Computed values

| Compound | Theory | Lattice parameter a [angstrom] | Unit cell dimension c [angstrom] | experiment |
|---|---|---|---|---|
| Ti₂CS MAX phase | LDA | 3.141 | 11.054 | a = 3.21, c = 11.2 Å (hexagonal) |